## Ge(110) with one H on each top Ge atom, etch step Br2(g) → Br (held as an anion, near the surface but with no covalent bond to it) + Br (on the site's own Ge and its neighbour Ge), with the surface's Ge-Ge parted (the first reaction of Br2 near the Ge-Ge back bond of (*Ge)(*GeH)2GeBr), cell area 1.36 nm²
rev-vdW-DF2//r2SCAN+rVV10 results
remark: not checked against measurements
adsorption energy before reaction (negative if bound): -0.41 eV
reaction energy (from the separated reactants to the product): 0.20 eV